DFT results

Within PBEsol ΔSCF on r2SCAN geometries, an N atom (bonded to 5 Ti at 2.07 to 2.20 Å; 3.1 Å from the defect's centre; in the electrode's outer plane) at N on O's site (1.9 Å into the amorphous Al2O3 from the electrode's outer plane) in a stack of TiN(001)/amorphous Al2O3/TiN(001) with an excess of 5.2 O atoms nm⁻² (remark: atoms' shifts narrowly missed their lab check; one small model of the interface; the stack has a lower, rebuilt form) is found to have a ΔEB(N 1s) relative to the same atom in the defect-free system of -0.14 eV, a N 1s initial-state shift referenced to the same atom without the defect of -0.16 eV and a contribution of final-state screening to the nitrogen 1s XPS shift compared with the same atom without the defect of 0.02 eV. Within DFT (r2SCAN), the F_{i}-Sc_{Ga} associate in wurtzite gallium(III) nitride (total magnetic moment 1 μB for q = 0 and 0 μB for q = -1) (remark: one charge is never the lowest (negative U); such barriers missed their lab check, and real ones can be far lower) is found to have a classical barrier to electron trapping by the defect in charge state 0, from configuration-coordinate curves of 0.06 eV. Within r2SCAN+rVV10, the band of the bend of OH bonded to two Hf (the 3rd highest in wavenumber of 5 such; 2 modes per cell) at the reacting site after the step O-H* + TiCl4 → O-TiCl3* + HCl on OH-covered monoclinic HfO2(-111) (2.3 terminal OH nm⁻², 2.3 bridging OH nm⁻²) (lateral cell size 1.3 nm²) (remark: not checked against measurements; the product may have lower forms) is found to have an infrared intensity I⊥ (per cell, field perpendicular to the surface plane) of 18 km/mol. the cleavage of the Ga–O bond by HCl in water for the GaF2(H2O)-OGa(OH)2(H2O) cluster model of Ga2O3 (via initial addition of the incoming ligand to the metal, 1 M etchant as a preformed complex, 3 added explicit waters) was studied in ωB97M-V/SMD//B3LYP-D4 (remark: this method missed its lab check; includes the metal's uptake of water; the metal may hold too few waters; forms with a further bridge, which can be much lower, were left out), where its electronic energy of the reactant complex relative to the isolated reactants equals -140.5 kJ/mol, its electronic energy of the first transition state (Ga-Cl bond formation) relative to the separated reactants equals -102.5 kJ/mol, its relative electronic energy of the intermediate with the bond uncleaved and a new ligand other than water at the metal center (separated reactants = 0) equals -142.7 kJ/mol and its electronic energy of the gallium–oxygen bond cleavage transition state (TS2) referenced to the infinitely separated reactants equals -112.7 kJ/mol. The reaction AlMe2(OiPr) → AlMe(OiPr)* + Me* (dissociative adsorption) on clean wurtzite ZnO(10-10) surface (1.34 nm² slab cell) was studied in transition-state theory on RPBE//r2SCAN+rVV10 (remark: r2SCAN+rVV10 missed its lab check on barriers), where its common logarithm of the rate constant in s⁻¹ for the adsorbed reactant to cross the barrier at 100 °C equals 10.1, its common logarithm of the rate constant in s⁻¹ for the adsorbed reactant to cross the barrier at 200 °C equals 10.5, its common logarithm of the rate constant in s⁻¹ for the adsorbed reactant to cross the barrier at 300 °C equals 10.9 and its common logarithm of the rate constant in s⁻¹ for the adsorbed reactant to cross the barrier at 400 °C equals 11.1. Within r2SCAN+rVV10//rev-vdW-DF2, SiI2N(CH3)2/MoSi2(110) (tetragonal phase, Mo/Si-terminated) (remark: the same calculation in rev-vdW-DF2 missed its lab check; an adsorbate has partly split; some starts fell apart, so it may be short-lived) is found to have a formation energy referenced to gas-phase CH4, NH3, SiH4, HI and H2 of -2.54 eV. Within r2SCAN+rVV10, the reaction B-O-H* + AlMe3 → B-O-AlMe2* + CH4 (next cycle's ligand exchange; following O-H* + BCl3 → O-BCl2* + HCl and then O-BCl2* + H2O → O-BCl(OH)* + HCl and then O-BCl(OH)* + H2O → O-B(OH)2* + HCl; the grafted B is bonded to one O of the surface) on α-cristobalite SiO2(101) with 4.9 single silanols per nm² (1.63 nm² cell) (remark: not checked against measurements; other bonds change too) is found to have a reaction energy from separated reactants to separated products of -2.74 eV, a reaction energy ΔE from non-interacting reactants to adsorbed products, desorption not included of -2.92 eV and an energy cost of releasing the product molecule from the surface into the gas phase of 0.19 eV. Within DFT (r2SCAN), an O atom (of a hydroxyl; neighbours In at 2.32 Å (which has 6 O), In at 2.32 Å (5 O), In at 2.38 Å (5 O); H at 0.977 Å; 0.98 Å from the defect) at an O vacancy holding two H (charge +2; as one H on metal and a hydroxyl; the missing O was bonded to 4 In; nearest metals In at 2.1 Å, In at 2.1 Å, In at 2.4 Å, In at 2.6 Å and In at 3.5 Å) in amorphous In2O3 (remark: not checked against measurements; a learned potential made the glass; without the cell's charged background, about 0.2 eV higher per unit of positive charge; with the core hole its sign may differ) is found to have an initial-state chemical shift of the O 1s binding energy from its mean in the defect-free film of 1.60 eV and an O 1s binding energy shift without final-state effects, relative to the same atom in the absence of the defect of 1.72 eV. Within rev-vdW-DF2, the band of the scissor of SH2 bonded to Zn (the higher in wavenumber of 2 such; one mode per cell) at the reacting site after the step S-H* + SiMe3(NMe2) → S-SiMe3* + HNMe2 on zinc-blende ZnS(110), with one H2S for each top Zn, a third of them split into SH and H (1.2 nm² cell) (remark: the product may have lower forms) is found to have a harmonic vibrational frequency of 1138 1/cm. Within r2SCAN ΔSCF on HSE06 geometries, an O atom (bonded to 2 Si at 1.65 to 1.67 Å with an angle of 143°; 2.4 Å from the defect's centre; 0.4 Å into the Si from the interface) at interstitial H (charge 0; spin moment 1 μB; at the interface) in a stack of Si4O5N2 on (001)-oriented Si (remark: atoms' shifts narrowly missed their lab check; one small model of the interface; the mean of any spin-split line; atoms move off their sites) is found to have a ΔEB(O 1s) relative to the same atom in the defect-free system of 0.30 eV. Within HISS, a Si dangling bond (backed by three Si, a centre of the Pb family) near the interface of SiO2 on Si0.75Ge0.25(110) strained to Si (0.9 Å into the Si0.75Ge0.25 from interface 1, total charge +1, reaction: Si-H → bare Si + H in a nearby bond) (remark: one path at one site in one model; the same calculation in HSE06 missed its lab check) is found to have a reverse barrier of 0.89 eV. A Zn atom (bonded to 4 O; 3.61 Å from the defect) at an O vacancy holding one H (charge -1; as H on metal; the missing O was bonded to 1 Ga and 3 Zn; nearest metals Ga at 1.8 Å, Zn at 2.0 Å, Zn at 2.0 Å, Zn at 2.6 Å and In at 3.3 Å) in amorphous In-Ga-Zn oxide (In:Ga:Zn = 1:3:6) was studied in DFT (r2SCAN) (remark: not checked against measurements; a learned potential made the glass; it may ionize in a larger cell; metals trap two of the electrons, and in HSE06 such forms are almost never as stable as charge +1; without the cell's charged background, about 0.2 eV higher per unit of positive charge; with the core hole its sign may differ), where its initial-state chemical shift of the Zn 1s binding energy from its mean in the defect-free film equals 0.17 eV and its Zn 1s binding energy shift without final-state effects, relative to the same atom in the absence of the defect equals 0.16 eV. Zn diffusion by exchange with a vacancy in vanadium aluminum carbide (V2AlC) in P63/mmc (Al-site substitutional–vacancy pair, vacancy also on the Al site) was studied in DFT (r2SCAN) (remark: not checked against measurements), where its solute–vacancy binding enthalpy at 0 K (positive when the pair is bound) equals -0.05 eV. BePd3 in Cmcm was studied in r2SCAN + Boltzmann transport (remark: this method missed its lab check), where its phonon-limited electron mean free path at 295 K along the a axis, calculated as ρλ divided by the phonon-limited resistivity equals 25.8 nm, its electron mean free path in the b direction at 295 K, as the ρλ product over the electron-phonon resistivity equals 22.5 nm, its electron mean free path in the c direction at 295 K, as the ρλ product over the electron-phonon resistivity equals 19.4 nm, its a-axis electron mean free path at 295 K (current-weighted average) equals 27.3 nm, its λe along b (current-weighted, T = 295 K) equals 23.5 nm and its current-weighted electron MFP along c at 295 K equals 20.5 nm. V_O with 2 added H near the a-Al2O3/a-SiO2 interface (1.7 Å from interface 1 on the amorphous SiO2 side) was studied in hybrid DFT (HSE06) (remark: one site in one model; not checked against measurements), where its Eb (positive = bound) vs. 2 isolated interstitial H atoms 4.3 Å into a-SiO2, EF at midgap of a-Al2O3 equals 1.49 eV and its BE (positive if bound) vs. 2 separate interstitial H 4.3 Å into a-SiO2, EF set at the a-Al2O3 CBM equals -0.51 eV. Within hybrid DFT (HSE06), Ga on Zr's site next to Ge on Zr's site in monoclinic ZrO2 in P21/c (in its lowest form at each charge) (remark: its two charges lie on unlike sites or axes; not checked against measurements) is found to have a defect level E(-1/-3) − Ev, hydrostatic strain with ΔV/V₀ = -1.5% of 4.104 eV, a defect level E(-1/-3) − Ev, hydrostatic strain with ΔV/V₀ = +1.5% of 3.883 eV, a defect level E(-1/-3) − Ev, (001) biaxial strain of -2% of 4.395 eV, a defect level E(-1/-3) − Ev, (001) biaxial strain of +2% of 3.677 eV, a Fermi level above EV at which the stable charge state changes between -1 and -3, at -1% strain under uniaxial stress along [100] of 4.057 eV and a Fermi level above EV at which the stable charge state changes between -1 and -3, at +1% strain under uniaxial stress along [100] of 3.908 eV. Within DFT (r2SCAN), the Mg_{Ga}-As_{Ga} associate in zincblende gallium(III) arsenide in F-43m (charge +1, atom: As with 3 Ga at 2.42 to 2.43 Å and 1 Mg at 2.53 Å, 2.5 Å from the defect) is found to have an As Bader charge q (ground state) of -0.93 e and a shift in the QTAIM atomic charge of As from its value in the defect-free crystal of -0.26 e. The band of the C-C stretch of CH bonded to two C (mixed with the bend of CH bonded to two C; the 3rd highest in wavenumber of 4 such; one mode per cell) at the reacting site after the step Si-H* + SiPh(OMe)3 → Si-SiPh(OMe)2* + MeOH on (2×1)-reconstructed Si(100) surface with each dimer atom capped by a single H (lateral cell size 1.2 nm²) was studied in rev-vdW-DF2 (remark: not checked against measurements; the product may have lower forms), where its infrared intensity I⊥ (per cell, field perpendicular to the surface plane) equals 0.3 km/mol. Ge at the coincidence-site interface formed by Ru(0001) and WC-structure TaN(0001) with Ta termination (energetically preferred site, 1.01 nm² of interface per solute atom, 16:13 surface cells matched at 13.9°, mismatch strain of 2.2% and 2.2% taken up by TaN) was studied in DFT (r2SCAN) (remark: an idealized interface, with no sites tried inside the TaN), where its distance from the Ge solute to the nearest Ru atom equals 2.45 Å, its distance from the Ge solute to the nearest Ta atom equals 2.58 Å, its Bader partial charge of the Ge impurity atom equals -0.04 e and its Voronoi cell volume of the Ge solute equals 14.0 Å³. The point defect Rh_{Ge} in argutite (germania) (charge +1, spin 1, about D2h symmetry, nucleus: Ge with 6 O at 1.85 to 1.90 Å, 3.47 Å from the atom with the most spin, mean of 4 alike) was studied in r2SCAN on HSE06 geometries, where its e²qQ/h of ⁷³Ge equals 14.7 MHz and its ∫(ρ↑ − ρ↓) dV over the atom's Voronoi cell equals 0.000 electrons. An O atom (in C4H10AlO4; bonded to 2 O) of the adsorbed product of the step O-AlMe(OiPr)* + O3 → O-Al(OiPr)(OOOMe)* (earlier: AlMe2(OiPr) monomer binds at O-H and loses Me as CH4) on (0001)-oriented α-Al2O3 with its surface hydroxylated to 15.3 bridging OH per nm² (surface concentration Γ = 0.73 nm⁻²) was studied in r2SCAN ΔSCF on r2SCAN+rVV10 geometries (remark: not checked against measurements; the product may have lower forms), where its initial-state part of the O 1s shift (relative to O bonded to 2 O in gaseous O3) equals -6.21 eV. the surface reaction Ta(CH3O)2(NH2)(a) → Ta(CH3O)2(NH)(a) + H(a) on the N termination of ε-TaN(10-11) was studied in rev-vdW-DF2 (remark: this method puts whole depositions too far uphill), where its energy of reaction with all species adsorbed separately equals -1.52 eV. Within detailed balance with unit sticking on optB88-vdW//rev-vdW-DF2, ZrI3 on Al-terminated ZrAl3(110) with the ZrAl₃-type (D0₂₃) structure (remark: the same calculation in rev-vdW-DF2 missed its lab check on binding energies) is found to have a log10 of the rate constant for desorption in s⁻¹ at 200 °C of -17.4, a log10 of the rate constant for desorption in s⁻¹ at 300 °C of -11.3 and a log10 of the rate constant for desorption in s⁻¹ at 400 °C of -7.1. Within TASK, interstitial H near the interfaces of the Hf0.5Zr0.5O2/SiO2/Si(001) structure (2.3 Å on the Hf0.5Zr0.5O2 side of interface 2, the first interface of SiO2 with Hf0.5Zr0.5O2, bonds to 1 O (q = +1), to 2 Hf (q = -1)) (remark: one site in one model; one charge is only metastable; the glass itself may hold the carrier; includes a wider rearrangement of the stack; the H stays a proton, with its electrons on the stack's own atoms; not converged with the cell's size; the same calculation in HSE06 missed its lab check) is found to have an ε(+1/0) − E_VBM, Si of 1.28 eV.